DFT results

Sn2ZnLu, (100) surface slab, roughly 8 Å in thickness, outermost Lu sites occupied by Y by HSE06 → vacuum work function 3.81 eV
Ti6C2O (P4_2/mnm), (001) slab, 4.6 Å slab by r2SCAN → vacuum work function 3.52 eV